formula & symmetry & case & method & surface formation energy [J/m²] \\
\hline
BaZn2P2 & I4/mmm & (001) surface & DFT-r2SCAN & 0.59 \\
(0001)-oriented ordered Hf$_{1.5}$Ti$_{1.5}$C$_2$Bi surface & P3m1, No. 156 & - & DFT-r2SCAN & 0.62 \\